{"formula": "FNSr2", "sg": "R-3m", "xc": "r2SCAN+rVV10", "shear modulus [GPa]": 40, "Young's modulus [GPa]": 100}
{"formula": "La2O5Pd2", "sg": "P4_2/m", "xc": "HSE", "computed band gap [eV]": 2.90}
{"formula": "La3Fe2Sb6", "sg": "P2/c", "xc": "r²SCAN", "formation energy [eV per atom]": -0.81}
{"formula": "CuO3Ta", "sg": "R-3c", "xc": "GGA-PBEsol", "shear modulus [GPa]": 56, "Young's modulus [GPa]": 155}
{"formula": "Ag32ClN15O16S8", "sg": "P1", "xc": "r2SCANh", "computed band gap [eV]": 1.76}
{"formula": "CoCu2In3", "sg": "Cmmm", "case": "(001)-oriented surface", "xc": "r²SCAN", "work function [eV]": 4.40}
{"formula": "Fe2ScSn", "sg": "I4/mmm", "case": "(100)-oriented surface", "xc": "r²SCAN", "surface energy [J/m²]": 1.15}
{"formula": "Ca2Li3N4P", "sg": "P-3m1", "case": "(20-21)-oriented surface", "xc": "r²SCAN", "ionization potential [eV]": 2.70}
{"formula": "SrTa4C4", "sg": "I4/m", "xc": "GGA-PBEsol", "shear modulus [GPa]": 109, "Young's modulus [GPa]": 276}
{"formula": "Ge3Sc3Ti2", "sg": "P6_3/mcm", "case": "(0001)-oriented surface", "xc": "r²SCAN", "remark": "on (0001), next to Sc and Ti", "energy of CH4's fragments side by side in r2SCAN [eV]": -0.72}
{"formula": "Al4BaCu9", "sg": "I4/mcm", "xc": "r²SCAN", "formation energy [eV per atom]": -0.19}
{"formula": "SrCaSb", "sg": "I4/mmm", "xc": "the study of doping limits (r2SCAN+rVV10, against HSE06's band edges)", "n-type doping limit below the conduction-band bottom [eV]": -0.58, "p-type doping limit above the valence-band top [eV]": -0.87}
{"formula": "AlNa2O2", "sg": "R-3m", "xc": "r²SCAN", "shear modulus [GPa]": 27, "Young's modulus [GPa]": 73}
{"formula": "C3MoTa2", "sg": "C2/m", "xc": "r²SCAN", "net magnetic moment [μB per atom]": 0.00}
{"formula": "Ir5Ni10OsTe32", "sg": "C2", "xc": "r²SCAN", "density [g/cm³]": 8.28, "energy above competing phases [meV/atom]": 17, "cohesive energy [eV/atom]": 3.64, "states at Fermi level [per eV per atom]": 0.39}
{"formula": "CuNiSn2", "sg": "P-3m1", "case": "(10-10)-oriented surface, ISPIN = 1", "xc": "r²SCAN", "work function [eV]": 4.45}
{"formula": "rutile GeO2", "sg": "P4_2/mnm", "experimental value": "density 6.3 g/cm³ (tetragonal), cohesive energy 4.9919 eV per atom (tetragonal, 0 K)", "xc": "r²SCAN", "density [g/cm³]": 6.22, "energy above competing phases [meV/atom]": -472, "cohesive energy [eV/atom]": 5.00}
{"formula": "AlCa2Pd7", "sg": "P4/mmm", "xc": "r²SCAN", "shear modulus [GPa]": 41, "Young's modulus [GPa]": 111}
{"formula": "AlGeTe", "sg": "R-3m", "xc": "r2SCAN+rVV10", "computed band gap [eV]": 0.86}
{"formula": "Ba4Zn2O", "sg": "P4/nmm", "xc": "r²SCAN", "density [g/cm³]": 4.24, "energy above competing phases [meV/atom]": 147, "cohesive energy [eV/atom]": 2.75, "states at Fermi level [per eV per atom]": 0.63}
{"formula": "Hf3NiPt2", "sg": "Pnma", "xc": "r²SCAN", "volume [Å³ per atom]": 17.8}
{"formula": "InLa8", "sg": "I4/mmm", "case": "face: (0 0 1)", "xc": "a learned potential, on slabs that it relaxed and DFT didn't", "mean surface energy of the equilibrium shape, from slabs that a learned potential relaxed and DFT didn't [J/m²]": 0.89, "share of the equilibrium shape on its main form of face, from slabs that a learned potential relaxed and DFT didn't [%]": 43, "flatness of the equilibrium shape, from slabs that a learned potential relaxed and DFT didn't": 1, "elongation of the equilibrium shape, from slabs that a learned potential relaxed and DFT didn't": 1.01, "sphericity of the equilibrium shape, from slabs that a learned potential relaxed and DFT didn't": 0.95, "share of the equilibrium shape on {001}, from slabs that a learned potential relaxed and DFT didn't [%]": 11}
{"formula": "CuHgScTe4Zn", "sg": "I-4", "case": "(102)-oriented surface", "xc": "r²SCAN", "surface energy [J/m²]": 0.26}
{"formula": "Ba2GeO4", "sg": "C2/m", "experimental value": "Ba2GeO4 (orthorhombic, Pnma): density 5.71 g/cm³", "xc": "r²SCAN", "density [g/cm³]": 5.68, "energy above competing phases [meV/atom]": 32, "cohesive energy [eV/atom]": 5.45}